Simulation summary

crystal  system  method  remark  result
copper solute at the Σ3[1-10](112) symmetrical tilt grain boundary in body-centered cubic molybdenum  one solute atom per 0.73 nm²  DFT (PBEsol)  only its sign in r2SCAN was checked against measurements  free-surface minus interface segregation energy per solute atom (Rice-Wang, negative = embrittling), with the solute at its as-cleaved surface site -0.78 eV
H impurity at the fcc-Cu Σ13(320)[001] STGB  one solute atom per 0.69 nm²  r2SCAN meta-GGA  only its sign was checked against measurements  free-surface minus interface segregation energy per solute atom (Rice-Wang, negative = embrittling), with the most stable site on either fracture surface -0.46 eV; solute-induced change in work of separation, with the solute at its most stable site on either fracture surface -0.11 J m-2
Si at the (11-21)[1-100] symmetric tilt grain boundary in hcp Ru  one solute atom per 0.84 nm²  RPBE  only its sign in r2SCAN was checked against measurements  free-surface minus interface segregation energy per solute atom (Rice-Wang, negative = embrittling), with the most stable site on either fracture surface -1.06 eV